Simulation summary

| Formula | Symmetry | Case | Theory | Result |
|---|---|---|---|---|
| tetragonal MgPmGe | I4/mmm | - | DFT-r2SCAN | intraband plasma energy at the r2SCAN level 2.90 eV; r2SCAN resistivity of a square wire of width 8 nm at 300 K 63.9 μΩ-cm; Ziman resistivity ρ$_{e}$-ph at T = 77 K (r²SCAN) 7.54 μΩ-cm; Drude relaxation time at 300 K (r2SCAN) 12.7 fs; r2SCAN relative temperature coefficient of the electron-phonon resistivity, d(ln ρ)/dT, at 300 K 0.358 % per K; ratio of the resistivity along the least conductive direction to that along the most conductive 2.02 |
| orthorhombic PtPbSe$_{3}$ | Pnma | temperature: 600, bands: hse06, carriers: electrons, doping: 19 | strained cells' stresses (r²SCAN+rVV10) | longitudinal elastic constant supplied to AMSET 76 GPa |
| tetragonal PtNiLiSb | P4/nmm | - | DFT-PBEsol | ΔH$_{f}$ -0.40 eV per atom |
| tetragonal BiZnSb | P4$_{1}$2$_{1}$2 | - | DFT-HSE06 | calculated bandgap 0.74 eV |
| Heusler SnTiRu$_{2}$ | Fm$\bar{3}$m | - | DFT-HSE06 | calculated bandgap 0.67 eV |
| trigonal ScCu$_{2}$KB$_{2}$S$_{6}$ | P$\bar{3}$ | - | DFT-HSE06 | cell volume per atom 22.2 Å3/atom |
| orthorhombic ordered AlAs$_{0.25}$P$_{0.75}$ | Amm2 | - | DFT-HSE06 | calculated bandgap 2.00 eV |
| rhombohedral W$_{6}$VO$_{12}$ | R3 | - | DFT-HSE06 | calculated minimum direct band gap 1.31 eV; calculated band gap in the presence of spin-orbit coupling 1.15 eV |